Task: estimate the r²SCAN result for MgFe2O3 (magnesium iron oxide) (C2/m) (at 3 GPa) (remark: not the ground state).
Answer: longest distance from Fe to its first shell of neighbours 2.147 Å and change in volume -1.677 %

Task: estimate the r²SCAN result for MnFeB2 (manganese iron boride) (Amm2).
Answer: longest distance from Fe to its first shell of neighbours 2.201 Å

Q: What does r²SCAN give for marcasite-type iron diselenide (Pnnm) (at 4 GPa)?
A: The longest distance from Fe to its first shell of neighbours is 2.355 Å and the change in volume is -2.917 %.

Task: estimate the HSE result for LiFeF4 (lithium iron fluoride) (Cmmm).
Answer: longest distance from Fe to its first shell of neighbours 1.984 Å

Q: What does r²SCAN give for Fe9Ge (iron germanide) (C2/m) (at 10 GPa)?
A: The longest distance from Fe to its first shell of neighbours is 2.918 Å and the change in volume is -4.922 %.

Task: estimate the r²SCAN result for FeAl (Imma) (+1% biaxial strain in the (001) plane).
Answer: longest distance from Fe to its first shell of neighbours 3.165 Å and strain normal to the (001) plane -0.571 %

Q: What does HSE give for OsRuFe2P8 (osmium ruthenium iron phosphide) (C2/m) (+1% uniaxial strain along [001])?
A: The longest distance from Fe to its first shell of neighbours is 2.264 Å and the mean transverse strain is -0.159 %.

Task: estimate the r²SCAN result for Sr3Fe2O5 (strontium iron oxide) (Immm) (at 2 GPa).
Answer: longest distance from Fe to its first shell of neighbours 1.971 Å and change in volume -2.290 %

Q: What does r²SCAN give for iron arsenic sulfide (P21/c) (at 3 GPa)?
A: The longest distance from Fe to its first shell of neighbours is 2.653 Å and the change in volume is -1.843 %.